Computed values

Calculations on Pt4Si3Ge5 in #215 with SevenNet-l3i5 (machine-learned potential) yield a polycrystalline shear wave velocity of 1.010 km/s and a θD^el of 132.5 K. Calculations on Ga2Al2P3As in #160 with PET-OMat-S (machine-learned potential) yield an average lattice thermal conductivity at 300 K of 33.93 W/mK, a lattice contribution to the thermal conductivity normal to the c axis at 300 K of 38.52 W/mK, a lattice thermal conductivity in the c direction at 300 K of 24.75 W/mK and an average lattice thermal conductivity of the isotopically pure crystal at 300 K of 34.62 W/mK. With PET-MAD-S 1.6 (machine-learned potential), we obtain for Nb2AsP in #8 a cell volume per atom of 16.8 A^3/atom. With SevenNet-0 (machine-learned potential), we obtain for RhCuAl in #164 (remark: without LO-TO splitting) a maximum zone-center phonon frequency (no LO-TO splitting) of 282 cm-1. Calculations on ZnGeTeO6 in #149 with SevenNet-l3i5+D3(BJ) (machine-learned potential) yield a lowest zone-center optical phonon frequency (negative if imaginary) of 115.2 cm-1. Calculations on Ca2SSe in #123 with r²SCAN yield a lattice parameter a of 4.121 Å, a lattice parameter c of 5.828 Å, a ρ_calc of 3.208 g cm⁻³, an average nearest-neighbor distance of 2.914 Å, a d_min(Ca–first shell) of 2.914 Å and a longest center-to-vertex distance in the Ca coordination polyhedron of 2.914 Å. Calculations on TaZnGaSi in #119 with MACE-MPA-0 (machine-learned potential) yield a B0 of 138 GPa. Calculations on W2O2I3Br5 in #1 with rVV10 yield a conduction-band effective mass of 0.45 m_e.